| formula | symmetry | system | experiment | theory | remark | result |
|---|---|---|---|---|---|---|
| LiAuH2 | R-3m | (10-10) surface, 9.1 Å film | - | HSE | - | calculated smallest direct gap 0.956 eV |
| LiRuO3 | Pnma | (0 0 1) face, 7.5-Å-thick slab | - | HSE | doubtful | calculated smallest direct gap 0.558 eV |
| Mg2Cd2HgS5 | Cm | (0 1 0) face, 4.1-Å-thick slab | - | HISS | - | calculated smallest direct gap 3.781 eV |
| CdHg2STe2 | Imm2 | (1 0 0) face, 8.9-Å-thick slab | - | GGA-PBEsol | - | calculated smallest direct gap 0.498 eV |
| CsGeBiBr6 | P312 | (11-20) face, 7.3-Å-thick slab | - | HSE12s | - | calculated smallest direct gap 3.524 eV |
| Sc2Te3 | C2/m | - | - | HSEsol | - | calculated smallest direct gap 1.529 eV |
| CaBi2S4 | R-3m | - | - | HSE06+D3 | - | calculated smallest direct gap 1.999 eV |
| BaTiF6 | - | (11-20)-cut slab, thickness ~7 Å, Br replacing the outermost F atoms | - | N12-SX | - | calculated smallest direct gap 3.198 eV |
| InAl2AsSb2 | Imm2 | (010) surface, 19.4 Å film | - | PBEsol+SOC | - | calculated smallest direct gap 0.811 eV |
| Ga4AlN3P2 | C2 | (100) surface, 7.7 Å film | - | GW (G₀W₀@PBEsol) | doubtful: the cells may differ in a second way, such as a distortion that only some of them made, so their differences needn't come from the stated change | calculated smallest direct gap 1.916 eV |
| KCNS | - | (010)-cut slab, thickness ~13 Å, Te replacing the outermost S atoms | - | MS2 | - | calculated smallest direct gap 4.059 eV |
| Nb2Sn3S6Se4 | Cm | - | - | MS2 | doubtful: the gap is so narrow that the bands may be crossed or inverted | calculated smallest direct gap 0.314 eV |
| Pb3SnS4 | P21/m | - | - | HSE | - | calculated smallest direct gap 1.215 eV |
| Ca2NH | R-3m | (11-20) face, 10.6-Å-thick slab | - | HISS | - | calculated smallest direct gap 2.216 eV |
| LiN3 | R-3m | (11-20) face, 6.5-Å-thick slab | - | GW (G₀W₀@r²SCAN) | doubtful | calculated smallest direct gap 8.387 eV |
| ScNbCo2Sb2 | Pmn21 | (1 1 0) face, 11.3-Å-thick slab | - | DFT-LDA | doubtful: the gap is so narrow that the bands may be crossed or inverted | calculated smallest direct gap 0.111 eV |
| Lu2Zr2O7 | C2/m | - | - | HSE | - | calculated smallest direct gap 5.986 eV |
| PbSnSe2 | P4/nmm | (1 0 0) face, 8.5-Å-thick slab | - | HSE03 | - | calculated smallest direct gap 1.138 eV |
| Ag2AlBO4 | I-4 | (100) surface, 9.6 Å film | - | DFT-LDA | - | calculated smallest direct gap 1.268 eV |
| KScSe2 | R3m | - | - | HSE12s | - | calculated smallest direct gap 3.214 eV |
| Sb4S2SeTe3 | Cm | sheet, 1 layer | - | sX-LDA | - | calculated smallest direct gap 1.154 eV; hole effective mass (harmonic mean over directions) 0.658 m_e |
| KLiS | P4/nmm | (1 0 0) face, 17.1-Å-thick slab | - | HISS | - | calculated smallest direct gap 3.841 eV |
| Cd2Zn3S2Se3 | R3m | - | - | BEEF-vdW | - | calculated smallest direct gap 0.812 eV |
| CsScCdCl6 | P312 | (11-20) face, 10.0-Å-thick slab | - | MS-PBEl | - | calculated smallest direct gap 3.821 eV |
| Pb3Sn2S4Se | I4mm | - | - | HSE | - | calculated smallest direct gap 0.242 eV |
| Ag2SnSe3 | Fdd2 | (010) surface, 19.2 Å film | - | HSE | - | calculated smallest direct gap 1.020 eV |
| Li2HfCl6 | R-3 | ultrathin sheet, layer count 1 | - | rVV10 | - | calculated smallest direct gap 4.231 eV |
| ScInN2 | Pmma | (0 1 0) face, 8.1-Å-thick slab | - | HISS | - | calculated smallest direct gap 1.190 eV |
| Ga4AlP4As | I-4m2 | (1 0 0) face, 7.8-Å-thick slab | - | r²SCAN | - | calculated smallest direct gap 1.929 eV |
| InGaPSb | Cm | (0 1 0) face, 6.3-Å-thick slab | - | PBEsol+D3 | - | calculated smallest direct gap 0.485 eV |
| SrO | P63/mmc | (10-11) face, 9.0-Å-thick slab | bulk SrO (NaCl type, Fm-3m): smallest direct gap 5.79 eV (single crystal, 2 K, direct gap at X point) | HSE | - | calculated smallest direct gap 3.039 eV |
| SrPS4 | P-1 | (0 1 0) face, 12.7-Å-thick slab | - | HSE | - | calculated smallest direct gap 3.471 eV |